Y₃Zn₄Al₇ (space group P1̄, triclinic)
functional: DFT (PBEsol)
density of states within about 0.4 eV of the Fermi level: 0.363 states/eV per atom

La2TiRh4Si3 (space group C222), Pb substituting for Si (4-fold site), 1 in 9
functional: r2SCAN meta-GGA
density of states within about 0.4 eV of the Fermi level: 0.646 states/eV per atom

GeSi12C3 (space group Cm)
functional: HSE06 hybrid DFT
density of states within about 0.4 eV of the Fermi level: 0.084 states/eV per atom

D03 Fe₃Ga, substitutional Ge impurity at the Fe site (GeFe) (next to 8 Fe), 4.17% Ge
functional: v2-sregTM
density of states within about 0.4 eV of the Fermi level: 0.895 states/eV per atom
spin polarisation near the Fermi level: -40.45 %
net spin moment of the cell: 47.51 μB
largest spin moment on one atom: 2.417 μB

Ca₂Pt₃PdGe₄ (space group P4̄m2, tetragonal), neutral Pd-on-Pt antisite defect (PdPt) (4-fold site), 30-atom cell
functional: r²SCAN+D3(BJ)+SOC
density of states within about 0.4 eV of the Fermi level: 0.428 states/eV per atom

Ta3V2CN4 (space group P-6m2), neutral C-on-N antisite (next to 6 Ta), 40-atom cell
functional: rev-vdW-DF2
density of states within about 0.4 eV of the Fermi level: 0.451 states/eV per atom

Fe₂Pt₂Ni₃ (space group I4/mmm, tetragonal), substitutional Pb impurity at the Pt site (PbPt), 1 in 10
functional: DFT (PBEsol)
density of states within about 0.4 eV of the Fermi level: 1.229 states/eV per atom
spin polarisation near the Fermi level: -47.89 %
net spin moment of the cell: 38.34 μB
largest spin moment on one atom: 2.760 μB

Sr2Pd4Ge3Si (space group P-4m2), Au substituting for Pd (site 3 of 3), 1 in 16
functional: r²SCAN+SOC
density of states within about 0.4 eV of the Fermi level: 0.459 states/eV per atom